First-principles data

Task: estimate the DFT-PBE result for a neutral carbon monovacancy (V_C) (site 3 of 6) in ZrSiC2 in #156 (periodic cell with 36 atoms) (remark: doubtful: the moment doesn't fit the electron count, so bands are partly filled on this k-mesh).
Answer: net magnetic moment of the simulation cell (spin only) 0.875 Bohr magnetons and maximum local spin moment 0.046 Bohr magnetons

Task: estimate the DFT-HSE06 result for a neutral aluminum self-interstitial (Al_i) in zinc-blende aluminum phosphide (periodic cell with 32 atoms) (remark: doubtful).
Answer: net magnetic moment of the simulation cell (spin only) 0.248 Bohr magnetons and maximum local spin moment 0.019 Bohr magnetons

Task: estimate the DFT-PBE result for an indium-on-cadmium substitution (In_Cd) in ordered Cd0.5Mg0.5Cl2 in #82 (1 out of 5).
Answer: net magnetic moment of the simulation cell (spin only) 0.999 Bohr magnetons and maximum local spin moment 0.346 Bohr magnetons

Task: estimate the DFT-PBEsol result for a neutral Mg vacancy in CdMgTe2 in P3m1 (36-atom cell) (remark: doubtful).
Answer: net magnetic moment of the simulation cell (spin only) 0.482 Bohr magnetons and maximum local spin moment 0.044 Bohr magnetons

Task: estimate the DFT-PBE result for a tantalum-on-germanium substitution (Ta_Ge) in HfGe2TiO8 in #65 (1 out of 4) (remark: doubtful).
Answer: net magnetic moment of the simulation cell (spin only) 0.333 Bohr magnetons and maximum local spin moment 0.099 Bohr magnetons

Task: estimate the WC result for a hafnium-on-yttrium substitution (Hf_Y) in YLuF6 in #10 (1 out of 4).
Answer: net magnetic moment of the simulation cell (spin only) 1 Bohr magnetons and maximum local spin moment 0.636 Bohr magnetons

Task: estimate the DFT-HSE06 result for a neutral scandium monovacancy (V_Sc) in ordered Sc0.5In0.5N in #129 (periodic cell with 32 atoms) (remark: doubtful).
Answer: net magnetic moment of the simulation cell (spin only) 3 Bohr magnetons and maximum local spin moment 0.377 Bohr magnetons

Q: What does DFT-PBEsol give for a bismuth-on-tin substitution (Bi_Sn) (site 2 of 2) in TiSn2S3Se3 in #156 (1 out of 8) (remark: doubtful)?
A: The net magnetic moment of the simulation cell (spin only) is 0.023 Bohr magnetons and the maximum local spin moment is 0.002 Bohr magnetons.

Q: What does DFT-PBEsol give for a zinc-on-indium substitution (Zn_In) (site 2 of 2) in In2AlGaO6 in #146 (12.5% Zn doping)?
A: The net magnetic moment of the simulation cell (spin only) is 0.978 Bohr magnetons and the maximum local spin moment is 0.084 Bohr magnetons.

Q: What does DFT-PBEsol give for a tin-on-arsenic substitution (Sn_As) (next to 1 Ga and 3 In) in ordered In0.5Ga0.5As in #156 (1 out of 18) (remark: doubtful)?
A: The net magnetic moment of the simulation cell (spin only) is 0.169 Bohr magnetons and the maximum local spin moment is 0.019 Bohr magnetons.

Q: What does vdW-DF-cx give for a neutral silicon self-interstitial (Si_i) in silicon carbide in #156 (periodic cell with 40 atoms) (remark: doubtful)?
A: The net magnetic moment of the simulation cell (spin only) is 0.018 Bohr magnetons.

Q: What does DFT-PBEsol give for a neutral lanthanum monovacancy (V_La) (site 2 of 5) in La5YO9 in #156 (periodic cell with 45 atoms)?
A: The net magnetic moment of the simulation cell (spin only) is 3 Bohr magnetons and the maximum local spin moment is 0.241 Bohr magnetons.

Task: estimate the DFT-r2SCAN result for an antimony-on-selenium substitution (Sb_Se) (site 2 of 4) in Cd3Hg3S2Se4 in #156 (8.33% Sb doping) (remark: doubtful: the moment doesn't fit the electron count, so bands are partly filled on this k-mesh).
Answer: net magnetic moment of the simulation cell (spin only) 0.556 Bohr magnetons and maximum local spin moment 0.100 Bohr magnetons

Task: estimate the DFT-r2SCAN result for a neutral gallium monovacancy (V_Ga) (site 1 of 3) in ordered Ga0.6Al0.4N in #8 (periodic cell with 30 atoms).
Answer: net magnetic moment of the simulation cell (spin only) 3 Bohr magnetons and maximum local spin moment 0.489 Bohr magnetons

Task: estimate the r2SCAN+D3(BJ) result for a copper-on-mercury substitution (Cu_Hg) in montroydite (mercuric oxide) in #62 (1 out of 16).
Answer: net magnetic moment of the simulation cell (spin only) 1 Bohr magnetons and maximum local spin moment 0.614 Bohr magnetons

Q: What does DFT-PBEsol give for Ge substituting for Bi (site 1 of 2) in ScBi2AlO6 in R3 (1 in 6)?
A: The net magnetic moment of the simulation cell (spin only) is 1 Bohr magnetons and the maximum local spin moment is 0.174 Bohr magnetons.

Q: What does DFT-PBEsol give for Sb substituting for Ge in Li2CaGeSO3 in Cm (1 in 4)?
A: The net magnetic moment of the simulation cell (spin only) is 0.999 Bohr magnetons and the maximum local spin moment is 0.190 Bohr magnetons.

Task: estimate the DFT-PBEsol result for a gallium-on-germanium substitution (Ga_Ge) in GeSi2N4 in #11 (1 out of 4) (remark: doubtful: the moment doesn't fit the electron count, so bands are partly filled on this k-mesh).
Answer: net magnetic moment of the simulation cell (spin only) 0.688 Bohr magnetons and maximum local spin moment 0.136 Bohr magnetons

Task: estimate the DFT-r2SCAN result for a neutral hydrogen interstitial (H_i) in CdMnSe2 in #8 (periodic cell with 32 atoms).
Answer: net magnetic moment of the simulation cell (spin only) 1 Bohr magnetons and maximum local spin moment 4.319 Bohr magnetons

Task: estimate the DFT (LDA) result for S substituting for N (site 2 of 2) in beta-Si3N4 in P63/m (1 in 16) (remark: doubtful).
Answer: net magnetic moment of the simulation cell (spin only) 0.007 Bohr magnetons and maximum local spin moment 0.001 Bohr magnetons

Task: estimate the DFT-PBE result for a neutral gallium self-interstitial (Ga_i) in InGa3AlAs5 in #8 (periodic cell with 30 atoms) (remark: doubtful).
Answer: net magnetic moment of the simulation cell (spin only) 0.271 Bohr magnetons and maximum local spin moment 0.014 Bohr magnetons

Q: What does DFT-PBEsol give for Nb substituting for Hf in HfO2 in P42/nmc (1 in 8)?
A: The net magnetic moment of the simulation cell (spin only) is 1 Bohr magnetons and the maximum local spin moment is 0.752 Bohr magnetons.

Q: What does DFT-HSE06 give for a selenium-on-tellurium substitution (Se_Te) in trirutile iron tellurate (1 out of 4) (remark: not the ground state)?
A: The net magnetic moment of the simulation cell (spin only) is 32 Bohr magnetons and the maximum local spin moment is 4.041 Bohr magnetons.

Task: estimate the PBE+D3(BJ) result for a neutral Se-on-W antisite (next to 6 Se) in W2SSe3 in P3m1 (24-atom cell) (remark: doubtful).
Answer: net magnetic moment of the simulation cell (spin only) 0.268 Bohr magnetons and maximum local spin moment 0.048 Bohr magnetons

Q: What does DFT (LDA) give for a neutral hydrogen interstitial (H_i) in boron nitride in #42 (periodic cell with 24 atoms) (remark: doubtful: the moment doesn't fit the electron count, so bands are partly filled on this k-mesh)?
A: The net magnetic moment of the simulation cell (spin only) is 0.565 Bohr magnetons and the maximum local spin moment is 0.018 Bohr magnetons.

Task: estimate the DFT-r2SCAN result for Bi substituting for Ti in Mg2TiGeO6 in R3 (1 in 4).
Answer: net magnetic moment of the simulation cell (spin only) 1 Bohr magnetons and maximum local spin moment 0.179 Bohr magnetons

Q: What does DFT-PBEsol give for Ni substituting for Cr in CrF3 in R-3c (1 in 8)?
A: The net magnetic moment of the simulation cell (spin only) is 22 Bohr magnetons and the maximum local spin moment is 2.310 Bohr magnetons.

Q: What does DFT-PBEsol give for Nb substituting for Ti (site 1 of 2) in ZrTi3O8 in C222 (1 in 9) (remark: doubtful)?
A: The net magnetic moment of the simulation cell (spin only) is 0.000 Bohr magnetons and the maximum local spin moment is 0.000 Bohr magnetons.

Q: What does DFT (LDA) give for a neutral In vacancy in InAlN2 in Pmn21 (32-atom cell)?
A: The net magnetic moment of the simulation cell (spin only) is 2.952 Bohr magnetons and the maximum local spin moment is 0.398 Bohr magnetons.

Q: What does DFT-PBE give for a chlorine-on-oxygen substitution (Cl_O) in rutile (titanium dioxide) (1 out of 16) (remark: doubtful)?
A: The net magnetic moment of the simulation cell (spin only) is 0.499 Bohr magnetons and the maximum local spin moment is 0.164 Bohr magnetons.

Task: estimate the DFT (LDA) result for a neutral nitrogen monovacancy (V_N) (next to 1 Si) in ordered Sn1.5Si1.5N4 in #174 (periodic cell with 28 atoms) (remark: doubtful).
Answer: net magnetic moment of the simulation cell (spin only) 0.341 Bohr magnetons and maximum local spin moment 0.123 Bohr magnetons

Q: What does AM05 give for a neutral gallium monovacancy (V_Ga) in InGaAl2O6 in #146 (periodic cell with 40 atoms)?
A: The net magnetic moment of the simulation cell (spin only) is 3 Bohr magnetons and the maximum local spin moment is 0.406 Bohr magnetons.